First-principles data

1. ZnBeSe2 (#122), +3% shear strain between [110] and [001]: HSE06 computed VBM–CBM gap 3.51 eV
2. LaIrRh (#74): OFR2 computed VBM–CBM gap 0.00 eV
3. Hf2MnVPt4 (Cmmm): BLYP+SOC total magnetic moment per atom 0.65 Bohr magnetons per atom
4. BaPdTe (#109): rSCAN computed VBM–CBM gap 0.53 eV
5. hexagonal close-packed iridium: PBEsol lowest zone-centre optic mode frequency (negative when imaginary) 127.4 cm⁻¹
6. 2H delafossite YCuO2: HSE06+BSE E_b^exc of the direct-exciton ground state 0.846 eV, refractive index at 589 nm including excitonic effects 2.348
7. HfNbVN3 (#8): r2SCAN+SOC mean density of states in a window of roughly ±0.2 eV centred on E_F 0.565 states/eV per atom
8. Ba6SrMg2Ca3 (Imm2): PBEsol polycrystalline longitudinal sound velocity 2.575 km s⁻¹, aggregate shear-wave velocity V_S 1.464 km s⁻¹, Debye temperature (elastic) 136.9 K
9. Ti3MoIr2 (#65): BLYP mean density of states in a window of roughly ±0.2 eV centred on E_F 0.483 states/eV per atom
10. Sn2TaNbO7 (#8): SOGGA11 electron band mass 1.20 m₀
11. Ga2S2Te (#109), +3% uniaxial strain along [100], other dimensions held: PBEsol strain energy per atom 3.990 meV/atom, uniaxial tensile stress (negative in compression) 1.663 GPa
12. Zr2MnTi3Nb3Au3 (#35): r2SCAN mean atomic volume 17.9 Å³ per atom